Calculated properties

Compound & Symmetry & Theory & Remark & Highest magnetic moment on any atom [μB] & Magnetization [T] & Energy gain of the FM state over the most stable alternative spin configuration [meV per magnetic atom] \\
\hline
CrV(PO$_4$)$_2$F$_2$ & P$\bar{1}$ & r2SCAN+U & the magnetic order is undecided & 2.40 & 0.21 & 0.0 \\